formula & space group & method & density of states N(E) averaged over approximately E_F ± 0.2 eV [states/eV per atom] \\
\hline
tetragonal barium strontium niobium oxide (BaSrNb2O6) & No. 123 & DFT-PBE & 0.255 \\